Calculated properties

Within RPBE//rev-vdW-DF2, the reaction dmap* → CH3N(CH3)CH2C(CH3)O* + H* on Al-terminated Ni2Al3(10-11) (dmap: 1-dimethylamino-2-propoxide) (remark: the barrier may be too low, as DFT didn't follow the whole path) is found to have an activation barrier from the adsorbed reactant of 1.60 eV.